DFT results

The (11-20) surface of Be (P63/mmc) (15.8 Å slab, with a stepped cut in a cell of 3.57 × 7.84 Å, for the outermost Be atom) was studied in r2SCAN meta-GGA, where its minimum Be-Be distance equals 2.132 Å.